bare Ru(0001), reaction RuCp2 → C10H9Ru* + H* (by C-H scission; RuCp2 = bis(cyclopentadienyl)ruthenium) at a full inhibitor layer of 3-hexyne (bound by hexyne → C6H9* + ½ H2; 3.2 per nm²), 1.57 nm² cell by rev-vdW-DF2//r²SCAN+rVV10 (remark: not checked against measurements; a higher saddle may lie on the way; the inhibitors move aside, over an unknown barrier) => TS energy relative to separated reactants 2.53 eV, activation barrier from the adsorbed state 3.10 eV, transition-state destabilization by the inhibitor (positive if raised), inhibited minus uninhibited surface at their respective best sites 4.25 eV
amorphous Al2O3, reaction Al-O + HF → Al-F + H-O of one molecule with one Al-O bond, at one 1.85 Å bond picked for a low transition state, with the attacked Al bonded to 5 O, and the leaving O to 3 Al at angles of 92° and 145° to the bond by r²SCAN on r²SCAN+rVV10 geometries (remark: barely checked against measurements; a learned potential made the glass; probably about 0.2 eV too low, to judge by coupled cluster on molecules; the search is unsure in glasses with a metal; the attacked bond doesn't fully break) => reaction barrier measured from the free molecule and the empty glass -0.30 eV, E_a (from the molecule's lowest state next to the bond) 0.05 eV
a-Si3N4 with an areal density of 4.3 per nm² for NH2 and 4.3 per nm² for NH, reaction RuO4 → RuO4* (in which the surface's Si-N bond parts) at a full inhibitor layer of pivalic acid (bound by tBuCOOH + NH2* → C5H9O2* + NH3; 3.4 per nm²), less one molecule per cell,, 1.16 nm² surface unit cell by r²SCAN+rVV10 (remark: not checked against measurements; from a constrained structure, not a true saddle; its edge-sharing tetrahedra may be unusually reactive; one patch of a glass that a learned potential made; the slab has a lower form) => TS energy relative to separated reactants 5.78 eV, activation barrier from the adsorbed state 6.53 eV, transition-state destabilization by the inhibitor (positive if raised), inhibited minus uninhibited surface at their respective best sites 5.38 eV
bare Mo(110) slab, reaction [C4H9S]* + Mo(NtBu)2(NMe2)2 → NMe2* + [C4H9S]Mo(NtBu)2(NMe2) (Mo(NtBu)2(NMe2)2 = bis(tert-butylimido)bis(dimethylamido)molybdenum) at a full inhibitor layer of butanethiol (bound by BuSH → C4H9S* + ½ H2; 5.9 per nm²), 1.54 nm² surface unit cell by optB88-vdW//r²SCAN+rVV10 (remark: not checked against measurements; a surface atom is drawn up, over an unknown barrier; an inhibitor lifts off the surface, over an unknown barrier; from a constrained structure, not a true saddle) => TS energy relative to separated reactants 7.44 eV, activation barrier from the adsorbed state 8.35 eV
a-SiO2 slab with 4.1 surface OH per nm², reaction O-H* + Hf(MeCp)2Me2 → O-Hf(MeCp)2Me* + CH4 (Hf(MeCp)2Me2 = dimethylbis(methylcyclopentadienyl)hafnium) at a full inhibitor layer of acetic acid (bound by AcOH + OH* → C2H3O2* + H2O; 3.4 per nm²), less one molecule per cell,, 1.45 nm² surface unit cell by r²SCAN+rVV10 (remark: not checked against measurements; an unconfirmed saddle; one patch of a glass that a learned potential made; the slab has a lower form) => TS energy relative to separated reactants -0.11 eV, activation barrier from the adsorbed state 0.69 eV, transition-state destabilization by the inhibitor (positive if raised), inhibited minus uninhibited surface at their respective best sites 0.41 eV
amorphous phase of Ta3N5, reaction Ta-N + H2O → Ta-OH + H-N of one molecule with one Ta-N bond, one representative bond of length 2.09 Å between the attacked Ta (bound to 5 N) and the departing N (bound to 4 Ta, at 97°, 99° and 148° to the bond) by r²SCAN+rVV10 (remark: barely checked against measurements; a learned potential made the glass; other bonds change too; probably about 0.2 eV too low, to judge by coupled cluster on molecules; the search is unsure in glasses with a metal; the attacked bond doesn't fully break) => reaction barrier measured from the free molecule and the empty glass 0.23 eV, E_a (from the molecule's lowest state next to the bond) 0.83 eV
amorphous phase of AlN, reaction Al-N + H2 → Al-H + H-N of one molecule with one Al-N bond, mean of representative bonds, n = 2 by rev-vdW-DF2 on r²SCAN+rVV10 geometries (remark: barely checked against measurements; a learned potential made the glass; probably about 0.2 eV too low, to judge by coupled cluster on molecules; the search is unsure in glasses with a metal; many such bonds gave no path; the molecule may have easier ways to react; at some sites the attacked bond doesn't fully break) => reaction barrier measured from the free molecule and the empty glass 2.47 eV
disordered RuO2 adlayer on Ru(0001) with surface OH coverage of 3.8 per nm² (model of native RuOx on Ru), reaction O-H* + HfCl4 → O-HfCl3* + HCl at a full inhibitor layer of acetic acid (bound by AcOH + OH* → C2H3O2* + H2O; 3.8 per nm²), less one molecule per cell,, 1.57 nm² surface unit cell by rev-vdW-DF2//r²SCAN+rVV10 (remark: not checked against measurements; from a constrained structure, not a true saddle; its electronic state is in doubt; one patch of a glass that a learned potential made; the reference layer relaxed to a lower form; the true top may be higher) => TS energy relative to separated reactants -0.94 eV, activation barrier from the adsorbed state 0.50 eV, transition-state destabilization by the inhibitor (positive if raised), inhibited minus uninhibited surface at their respective best sites -0.28 eV
a-HfO2 slab with 6.7 surface OH per nm², reaction [C6H5S]* + HfCl4 → Cl* + [C6H5S]HfCl3 at a full inhibitor layer of benzenethiol (bound by PhSH + OH* → C6H5S* + H2O; 4.2 per nm²), 1.19 nm² surface unit cell by HSE06-D3(BJ)//r²SCAN+rVV10 (remark: not checked against measurements; one patch of a glass that a learned potential made; other bonds change too) => TS energy relative to separated reactants -0.14 eV, activation barrier from the adsorbed state 0.62 eV, E(separated products) − E(separated reactants) 0.28 eV
bare W(110) slab, reaction Hf(NEtMe)4 → C12H31HfN4* + H* (by C-H scission; Hf(NEtMe)4 = tetrakis(ethylmethylamido)hafnium) at a full inhibitor layer of pyridine (bound by pyridine → C5H4N* + ½ H2; 4.7 per nm²), less one molecule per cell,, 1.48 nm² surface unit cell by optB88-vdW//r²SCAN+rVV10 (remark: not checked against measurements; the inhibitors move aside, over an unknown barrier) => TS energy relative to separated reactants 0.54 eV, activation barrier from the adsorbed state 1.69 eV, transition-state destabilization by the inhibitor (positive if raised), inhibited minus uninhibited surface at their respective best sites 3.26 eV, reaction energy with the products still adsorbed, referenced to the separated reactants -0.42 eV
Si40O40N18C10H14 model of amorphous SiOCN with 11 at.% hydrogen, reaction Si-C + NH3 → Si-NH2 + H-C of one molecule with one Si-C bond, a single typical 1.84 Å bond between the attacked Si (bound to 1 O, 3 C) and the leaving C (bound to 2 H, 2 Si, angles to the bond 105°, 109°, 114°) by rev-vdW-DF2 on r²SCAN+rVV10 geometries (remark: barely checked against measurements; the glass is a bond-switching model; probably about 0.2 eV too low, to judge by coupled cluster on molecules) => reaction barrier measured from the free molecule and the empty glass 2.40 eV
otherwise H-covered diamond(111), reaction C2H2(g) → C2H2* (addition to dangling bonds; one C atom bonds to each site) at two neighbouring top atoms (bare C and bare C), 0.88 nm² cell by rev-vdW-DF2//r²SCAN+rVV10 (remark: r2SCAN+rVV10 missed its lab check on barriers; a spin crossing wasn't calculated; a structure isn't fully relaxed; its electronic state is in doubt) => transition state energy with respect to the isolated reactants -0.32 eV
Cu2O(100) with 5.6 bridging OH/nm² (model of native copper oxide), reaction O-H* + Hf(NMe2)4 → O-Hf(NMe2)3* + HNMe2 (Hf(NMe2)4 = tetrakis(dimethylamido)hafnium) at a full inhibitor layer of aniline (bound by aniline + OH* → C6H6N* + H2O; 4.2 per nm²), 1.43 nm² surface unit cell by optB88-vdW//r²SCAN+rVV10 (remark: not checked against measurements; from a constrained structure, not a true saddle) => TS energy relative to separated reactants 3.83 eV, activation barrier from the adsorbed state 4.75 eV
pristine (100) surface of TiN, reaction MoOF4 → MoOF3* + F* at a full inhibitor layer of acetic acid (bound by AcOH → C2H3O2* + ½ H2; 5.6 per nm²), less one molecule per cell,, 1.78 nm² surface unit cell by r²SCAN+rVV10 (remark: not checked against measurements) => TS energy relative to separated reactants -2.92 eV, activation barrier from the adsorbed state 0.54 eV, transition-state destabilization by the inhibitor (positive if raised), inhibited minus uninhibited surface at their respective best sites 1.13 eV, reaction energy with the products still adsorbed, referenced to the separated reactants -3.04 eV
Si30C10O55H30 model of organosilicate glass (SiCOH) with a methyl-to-silicon ratio of 1:3, reaction Si-CH3 + HF → Si-F + CH4 of one molecule with one Si-CH3 bond, scissile bond of 1.84 Å chosen to give a low-energy transition structure, attacked Si center bearing 3 O and 1 C, departing C bearing 3 H and 1 Si, angled 110°, 111° and 112° from that bond by r²SCAN+rVV10 (remark: barely checked against measurements; the glass is a bond-switching model; probably about 0.2 eV too low, to judge by coupled cluster on molecules) => reaction barrier measured from the free molecule and the empty glass 1.22 eV, E_a (from the molecule's lowest state next to the bond) 1.64 eV
bare Co(0001), reaction Ru(tmm)(CO)3 → Ru(tmm)(CO)2* + CO* (Ru(tmm)(CO)3 = tricarbonyl(trimethylenemethane)ruthenium) at a full inhibitor layer of acetylacetone (enol) (bound by Hacac → C5H7O2* + ½ H2; 2.7 per nm²), less one molecule per cell,, 1.47 nm² cell by optB88-vdW//r²SCAN+rVV10 (remark: not checked against measurements; a higher saddle may lie on the way; from a constrained structure, not a true saddle) => TS energy relative to separated reactants -1.49 eV, activation barrier from the adsorbed state 0.82 eV, transition-state destabilization by the inhibitor (positive if raised), inhibited minus uninhibited surface at their respective best sites 0.74 eV
amorphous phase of ZrO2, reaction Zr-O + NH3 → Zr-NH2 + H-O of one molecule with one Zr-O bond, one typical bond, r = 2.02 Å, θ(Zr–O–Zr) = 107°/145° to it, nearest neighbors of attacked Zr: 7 O, of leaving O: 3 Zr by r²SCAN+rVV10 (remark: barely checked against measurements; a learned potential made the glass; other bonds change too; probably about 0.2 eV too low, to judge by coupled cluster on molecules; the search is unsure in glasses with a metal; the attacked bond doesn't fully break) => reaction barrier measured from the free molecule and the empty glass 2.88 eV
amorphous phase of Al2SiO5, reaction Si-O + NH3 → Si-NH2 + H-O of one molecule with one Si-O bond, for cleavage of one 1.6 Å bond chosen for its low final-state energy, with attack on Si bound to 4 O and the leaving O bridging 1 Si and 1 Al at 156° by r²SCAN on r²SCAN+rVV10 geometries (remark: barely checked against measurements; a learned potential made the glass; other bonds change too; probably about 0.2 eV too low, to judge by coupled cluster on molecules; the search is unsure in glasses with a metal; the highest of 3 saddles; a higher saddle may lie on the way) => reaction barrier measured from the free molecule and the empty glass 1.29 eV
hydroxylated bixbyite In2O3(111) with 3.4 bridging OH/nm², reaction O-H* + MoO2Cl2 → O-MoO2Cl* + HCl (first ligand exchange), surface cell area 1.78 nm² by rev-vdW-DF2//r²SCAN+rVV10 (remark: r2SCAN+rVV10 missed its lab check on barriers) => transition state energy with respect to the isolated reactants -0.92 eV, reverse barrier from the adsorbed products 0.19 eV
amorphous MoO3 with 4.1 OH per nm² (a model of molybdenum's native oxide), reaction O-H* + MoO2Cl2 → O-MoO2Cl* + HCl at a full inhibitor layer of butylphosphonic acid (bound by BuPO3H2 + OH* → PC4H10O3* + H2O; 3.4 per nm²), less one molecule per cell,, 1.46 nm² cell by optB88-vdW//r²SCAN+rVV10 (remark: not checked against measurements; from a constrained structure, not a true saddle; one patch of a glass that a learned potential made; the products lie above the transition state; the reference layer relaxed to a lower form) => TS energy relative to separated reactants -0.21 eV, transition-state destabilization by the inhibitor (positive if raised), inhibited minus uninhibited surface at their respective best sites -0.20 eV
a-Si:H with 10 at.% H (H12Si108 model), reaction Si-H + H2O → Si-OH + H2 of one molecule with one Si-H bond, at one 1.49 Å bond picked as typical, with the attacked Si bonded to H at 1.49, H at 1.49, Si at 2.34 and Si at 2.36 Å, and the leaving H to 1 Si by rev-vdW-DF2 on r²SCAN+rVV10 geometries (remark: barely checked against measurements; a learned potential made the glass; some cells of the glass have a lower form; probably about 0.2 eV too low, to judge by coupled cluster on molecules) => reaction barrier measured from the free molecule and the empty glass 1.47 eV
hydrogenated amorphous silicon nitride (SiN:H) with 20% H (modelled as Si44N62H26), reaction Si-H + HF → Si-F + H2 of one molecule with one Si-H bond, at one 1.48 Å bond picked for a low transition state, with the attacked Si bonded to H at 1.48, N at 1.71, N at 1.76 and N at 1.79 Å, and the leaving H to 1 Si by rev-vdW-DF2 on r²SCAN+rVV10 geometries (remark: barely checked against measurements; the glass is a bond-switching model; other bonds change too; probably about 0.2 eV too low, to judge by coupled cluster on molecules; the highest of 2 saddles; a higher saddle may lie on the way) => reaction barrier measured from the free molecule and the empty glass 0.70 eV, E_a (from the molecule's lowest state next to the bond) 1.59 eV
low-k organosilicate glass (SiCOH) with a 1:1 CH3:Si ratio (Si22C22O33H66 supercell), reaction Si-O + HBr → Si-Br + H-O of one molecule with one Si-O bond, at one 1.64 Å bond picked for a low transition state, with the attacked Si bonded to O at 1.62, O at 1.64, O at 1.65 and C at 1.84 Å, and the leaving O to 2 Si at an angle of 127° to the bond by r²SCAN on r²SCAN+rVV10 geometries (remark: barely checked against measurements; the glass is a bond-switching model; probably about 0.2 eV too low, to judge by coupled cluster on molecules) => reaction barrier measured from the free molecule and the empty glass 1.04 eV, E_a (from the molecule's lowest state next to the bond) 1.27 eV
wurtzite CoO(0001) with 5.7 bridging OH per nm² (a model of cobalt's native oxide), reaction O-H* + Ru(tmm)(CO)3 → O-Ru(CO)3(tmm·H)* (Ru(tmm)(CO)3 = tricarbonyl(trimethylenemethane)ruthenium) at a full inhibitor layer of acetylacetone (enol) (bound by Hacac + OH* → C5H7O2* + H2O; 2.8 per nm²), less one molecule per cell,, 1.40 nm² cell by HSE06-D3(BJ)//r²SCAN+rVV10 (remark: not checked against measurements; from a constrained structure, not a true saddle; the true top may be higher) => TS energy relative to separated reactants 1.14 eV, activation barrier from the adsorbed state 1.80 eV, transition-state destabilization by the inhibitor (positive if raised), inhibited minus uninhibited surface at their respective best sites 0.77 eV